[r²SCAN] BaZn13 (space group Fm-3c): plasma frequency = 3.55 eV, root-mean-square Fermi velocity = 6.82 ×10⁵ m/s, ρλ = 29.3 ×10⁻¹⁶ Ω m²